HSE run on RhBiBr6, neutral bismuth vacancy in a sheet, calculated in a cell of 32 atoms finished: electron affinity = 6.14 eV
GGA-PBEsol run on AlIn2Sb3(100) surface [Pmmn, no. 59], film 7.5 angstroms in thickness finished: surface energy = 0.54 J/m²
r²SCAN run on RuTa [C2/c, no. 15] finished: lattice constant a = 5.397 Å, lattice constant b = 9.260 Å, lattice constant c = 3.135 Å, density = 14.69 g/cm³, mean distance to the nearest neighbour = 2.687 Å, mean distance from Ru to its 14 nearest neighbours = 2.933 Å [experiment: RuTa (L1_0, P4/mmm): density = 14.83 g/cm³]
DFT-LDA run on B1 GaN, ruthenium-for-gallium substitution, 1-in-16 replacement finished: net spin moment of the cell = 1.062 μB, largest spin moment on one atom = 0.740 μB
r²SCAN run on Ga4NiRh3Ca2 [P-4m2, no. 115], neutral calcium interstitial, 30-atom supercell, elemental reference states finished: defect formation energy = 3.06 eV
optB86b-vdW run on CaIrPtSi2 [P4/nmm], (100) surface, 8.2 Å film (remark: doubtful: it includes the strain energy of another functional's geometry) finished: surface energy = 1.70 J/m²
GGA-PBEsol run on Pd4P(001) surface [I41/a, no. 88], film 11.1 angstroms in thickness finished: density of states within about 0.2 eV of the Fermi level = 0.472 states/eV per atom
r²SCAN run on Ni7Si3(100) surface [C2/m, no. 12], film 11.9 angstroms in thickness finished: mean distance to the nearest neighbour = 2.315 Å, distance between the film's outermost nuclei = 10.51 Å, shortest distance between two atoms = 2.280 Å
MEAM (force field) run on Cr2Fe [Fmmm] finished: bulk modulus = 187 GPa
HSE run on Al4SrO7 [C2/c, no. 15], selenium-for-oxygen substitution (site 4 of 4), 1-in-14 replacement finished: theoretical widest gap near the Fermi level = 4.626 eV, theoretical gap between filled and empty levels = 4.626 eV [experiment: Al4SrO7 (C2/c): optical gap = 5.11 eV (powder, doped with 15% Dy3+, combustion synthesis, UV absorption)]
r2SCAN+SOC run on NaAuPbTe2 [P-1], neutral Te vacancy, 30-atom cell, from the pure elements (remark: doubtful: it includes the strain energy of another functional's geometry) finished: defect formation energy = 1.72 eV
PET-OMAD-S (machine-learned potential) run on AlZn5Sr6 [Cmmm, no. 65] finished: lowest optical phonon at the zone centre (negative if imaginary) = 50.25 cm⁻¹
r²SCAN run on Hf3Ti7Ga3Sb3 [P-62m], As substituting for Sb, 1 in 6 finished: substitution energy = -1.13 eV
HSE run on Rh4Co4W [Cm, no. 8] finished: volume = 13.4 Å³ per atom
GGA-PBEsol run on SnGeSi2O8 [P1, no. 1] (remark: doubtful) finished: hole mass (harmonic mean over directions) = 4.177 m_e
HSE run on FeMnGe [Cmcm, no. 63] finished: density of states within about 0.4 eV of the Fermi level = 0.398 states/eV per atom, spin polarisation near the Fermi level = -43.66 %, largest spin moment on one atom = 3.705 μB
HSE run on LuH2O2Cl [Pnma, no. 62], phosphorus-for-oxygen substitution (site 1 of 2), 1-in-16 replacement finished: lattice constant a = 13.17 Å, lattice constant b = 3.522 Å, lattice constant c = 6.393 Å, mean distance from the doped site to its nearest neighbour = 1.401 Å, change in volume per atom = 5.678 %
r2SCAN+SOC run on Al2GaLa5 [I4/mcm, no. 140], neutral lanthanum vacancy (6-fold site), 32-atom supercell, elemental reference states (remark: doubtful: it includes the strain energy of another functional's geometry) finished: defect formation energy = 1.50 eV
r²SCAN run on Al6Fe2Cr3 [Immm, no. 71] finished: net moment = 1.04 μB per atom
r²SCAN run on Ni3Co5 [Cmmm, no. 65] finished: volume = 10.6 Å³ per atom
r2SCAN+D3(BJ) run on Hf3S4Te2 [P3m1, no. 156], neutral hafnium vacancy (site 1 of 3), 36-atom supercell, elemental reference states (remark: doubtful: the cell, or its vacuum, may be too small for this result) finished: defect formation energy = 4.99 eV
HSE run on Mg2SnSiP4 [I-4], (100) surface, 8.7 Å film finished: ionization potential = 5.30 eV
HSE run on SnAg2S2Te [Cmc21, no. 36] finished: theoretical band gap = 1.17 eV
r²SCAN run on AuRh4Ti3 [R-3m, no. 166] finished: volume = 14.8 Å³ per atom